Simulation summary

In2Ga3AlAs6 in Cm, +1.5% biaxial strain in the (001) plane, other dimensions held by HSE06 → computed band gap 0.79 eV
alpha-Ge3N4, +2% uniaxial strain along [0001] by optB88-vdW → computed band gap 2.03 eV
GeTe, 2D form, +1.5% biaxial strain in its plane by RPBE → computed band gap 1.07 eV
NiO, 2D form, +2% biaxial strain in its plane by HSE06 (remark: doubtful: the run may have ended in a false, metastable or unconverged electronic or spin state) → computed band gap 0.00 eV
W3SeO12 in Pmm2 by PBE0 → computed band gap 2.88 eV
InAlSb2 in R3m, -0.75% biaxial strain in the (0001) plane by PBE → computed band gap 0.47 eV
LiBiO3 in R-3c, -3% biaxial strain in the (0001) plane by PBE → computed band gap 0.85 eV [measured: unstrained LiBiO3 (Pccn): optical gap 1.8 eV (diffuse reflectance)]
Sn2PbSiGe4 in Pm by r²SCAN → computed band gap 0.00 eV